DFT results

Formula; Case; Functional; Bond length H-N (at the defect) [Å]
gallium nitride (GaN); H in an interstitial position neighboring Fe incorporated on the Ga sublattice (H_i–Fe_Ga), charge state +1, C_3v symmetry; HSE06 at r²SCAN's lattice; 1.012